Simulation summary

1. monoclinic RbAgTl<sub>2</sub>BrCl<sub>3</sub> [Pm, #6]: DFT (PBEsol) transverse speed of sound in a polycrystal 0.975 km/s, elastic Debye temperature 103.2 K
2. rhombohedral CsZnCdBO<sub>3</sub>Cl<sub>2</sub> [R3, #146]: DFT (r2SCAN) mean electronic relative permittivity 2.421, long-wavelength refractive index (mean over directions) 1.556, birefringence (extraordinary less ordinary index) -0.003